(001)-oriented polar orthorhombic Hf0.5Zr0.5O2 (space group Pca2_1) between short-circuited niobium-terminated NbN(111) electrodes, 8 cation planes thick, ordered alloy, rock-salt NbN strained to fit the film, abrupt single-domain model, polarization counted from cubic fluorite, polarized from bottom to top, with one O moved from the film's outermost layer into the electrode at the bottom interface, one per 79 Å², neutral cell by PBEsol on r2SCAN+rVV10 geometries (remark: the same calculation in r2SCAN+rVV10 missed its lab check; an electrode reconstructed; the defect may be spread over several sites) -> energy to transfer that O atom into the electrode 0.58 eV
short-circuited Cr(110)/Hf0.5Zr0.5O2(001)/Cr(110) capacitor with a polar Pca2_1 film, 8 cation planes thick, ordered alloy, bcc Cr strained to fit the film, abrupt single-domain model, polarization counted from cubic fluorite, polarized from bottom to top, with one O moved from the film's outermost layer into the electrode at the bottom interface, one per 79 Å², neutral cell by PBEsol with a finer k-mesh on r2SCAN+rVV10 geometries (remark: the same calculation in r2SCAN+rVV10 missed its lab check; the electrode is strained by up to 5.4%) -> energy to transfer that O atom into the electrode 2.79 eV
a shorted capacitor of polar (Pca21) HfO2 (001) between Si-ended WSi2(001) electrodes, 8 cation planes thick, tetragonal WSi2 strained to fit the film, abrupt single-domain model, polarization counted from cubic fluorite, polarized from bottom to top, with one O moved from the film's outermost layer into the electrode at the top interface, one per 52 Å², neutral cell by RPBE on r2SCAN+rVV10 geometries (remark: the same calculation in r2SCAN+rVV10 missed its lab check) -> energy to transfer that O atom into the electrode 4.51 eV
short-circuited Au(111)/Hf0.5Zr0.5O2(001)/Au(111) capacitor with a polar Pca2_1 film, 8 cation planes thick, ordered alloy, fcc Au strained to fit the film, abrupt single-domain model, polarization counted from cubic fluorite, polarized from bottom to top, with one O moved from the film's outermost layer into the electrode at the bottom interface, one per 79 Å², neutral cell by PBEsol on r2SCAN+rVV10 geometries (remark: the same calculation in r2SCAN+rVV10 missed its lab check; an electrode reconstructed; includes a change in the film far from the defect) -> energy to transfer that O atom into the electrode 3.22 eV
(001)-oriented polar orthorhombic ZrO2 (space group Pca2_1) between short-circuited titanium-terminated TiN(111) electrodes, 8 cation planes thick, rock-salt TiN strained to fit the film, abrupt single-domain model, polarization counted from cubic fluorite, polarized from bottom to top, with one O moved from the film's outermost layer into the electrode at the bottom interface, one per 80 Å², neutral cell by r2SCAN+rVV10 (remark: this method missed its lab check; an electrode reconstructed; the defect may be spread over several sites) -> energy to transfer that O atom into the electrode 0.51 eV